Simulation summary

Crystal	System	Method	Remark	Nearest-neighbor distance from the molecule's Mo to surface Pt [Å]	Nearest-neighbor distance from the molecule's C to surface Pt [Å]	Maximum adsorption-induced Mo–C bond stretching in the molecule [%]	net Bader charge of the adsorbed molecule [e]
bare (111) face of platinum	Mo(C6H6)2 adsorbed, simulation cell cross-section 1.07 nm²	r²SCAN+rVV10	crowded by its periodic images; its electronic state is in doubt; the adsorbed molecule has a nearly broken bond	2.34	2.11	87	0.69